We ran HSE06 (partly with r2SCAN force constants) + T-matrix and Boltzmann transport on C-site Hf (Hf_C) in 4H-silicon carbide (4H polytype, hexagonal (h) C site, charge +2, Hf relaxed off the site, like an interstitial beside a vacancy, no free-carrier scattering, 1e20 defects/cm³) (remark: the same calculation in r2SCAN missed its lab check on dopants that give free carriers; the defect's scattering is probably a little low; from a small supercell, whose images affect the defect strongly) and found that its mean phonon-defect scattering rate from the force-constant change alone (2 THz) is 0.43 ns⁻¹, its mean phonon-defect scattering rate from the force-constant change alone (3 THz) is 2.5 ns⁻¹, its mean phonon-defect scattering rate from the force-constant change alone (4 THz) is 9.9 ns⁻¹, its mean phonon-defect scattering rate from the force-constant change alone (6 THz) is 140 ns⁻¹, its mean phonon-defect scattering rate from the force-constant change alone (8 THz) is 250 ns⁻¹ and its mean phonon-defect scattering rate from the force-constant change alone (12 THz) is 240 ns⁻¹.